Computed values

formula	space group	case	functional	remark	result
La2CoPt3Ge4	P-4m2	no spin	optB86b-vdW	-	density of states N(E) averaged over approximately EF ± 0.4 eV 0.640 states/eV per atom
orthorhombic Pt₅IrMo₂	Amm2	ε_biax = -1% in the (001) plane	r2SCAN	-	density of states N(E) averaged over approximately EF ± 0.2 eV 0.778 states/eV per atom; strain energy Es 4.948 meV per atom; ⟨σ∥⟩ (tension positive) -5.146 GPa
Mg4IrPtAl2	P-6m2	+1% biaxial strain in the (0001) plane	r2SCAN	doubtful	strain energy Es 2.807 meV per atom
cubic TiWBa₂O₆	Fm3̄m	-	PET-OMat-S (machine-learned potential)	-	compression modulus 157 GPa